Calculated properties

crystal & symmetry & theory & result \\
\hline
Y8Fe & P-62m, no. 189 & LDA & density of states within about 0.2 eV of the Fermi level 1.422 states/eV per atom; spin polarisation near the Fermi level -2.32 %; largest spin moment on one atom 0.802 μB \\
In4GaAlAs6 & Cm & PET-MAD-S 1.6 (machine-learned potential) & volume 26.5 Å³ per atom \\